{"formula": "single Mo adatom at an A step (with a square microfacet) of Zr(0001)", "xc": "transition-state theory on RPBE with PBEsol's prefactor", "remark": "the same calculation in r2SCAN+rVV10 missed its lab check on barriers; the slab's magnetism may be an artefact; the prefactor is assumed, and may be tenfold off; only a scale, as the barrier is under 3 kT", "Γex per path for step descent at 100 °C [s⁻¹]": 3e+11, "Γex per path for step descent at 250 °C [s⁻¹]": 6.3e+11, "Γex per path for step descent at 400 °C [s⁻¹]": 9.4e+11}
{"formula": "single Fe adatom at an A step (with a square microfacet) of Au(111)", "xc": "transition-state theory on r²SCAN+rVV10", "remark": "this method missed its lab check on barriers; the adatom is metastable, as it's lower once it enters or rearranges the surface; the prefactor is assumed, and may be tenfold off; only a scale, as the barrier is under 3 kT", "Γex per path for step descent at 25 °C [s⁻¹]": 7.5e+11, "Γex per path for step descent at 100 °C [s⁻¹]": 9.2e+11, "Γex per path for step descent at 250 °C [s⁻¹]": 1.2e+12, "Γex per path for step descent at 400 °C [s⁻¹]": 1.3e+12}
{"formula": "single Au adatom at a close-packed step on the Nb(110) surface", "xc": "transition-state theory on RPBE with PBEsol's prefactor", "remark": "the same calculation in r2SCAN+rVV10 missed its lab check on barriers; the slab's magnetism may be an artefact; the prefactor is assumed, and may be tenfold off", "Γex per path for step descent at 25 °C [s⁻¹]": 0.00036, "Γex per path for step descent at 100 °C [s⁻¹]": 0.44, "Γex per path for step descent at 250 °C [s⁻¹]": 1500, "Γex per path for step descent at 400 °C [s⁻¹]": 130000}
{"formula": "one adsorbed niobium atom at a step with a triangular microfacet (B type) on the (111) surface of palladium", "xc": "transition-state theory on PBEsol", "remark": "the same calculation in r2SCAN+rVV10 missed its lab check on barriers; the adatom is metastable, as it's lower once it enters or rearranges the surface; the program warned about an electronic state; the prefactor is assumed, and may be tenfold off; only a scale, as the barrier is under 3 kT", "Γex per path for step descent at 250 °C [s⁻¹]": 4.5e+11, "Γex per path for step descent at 400 °C [s⁻¹]": 7.3e+11}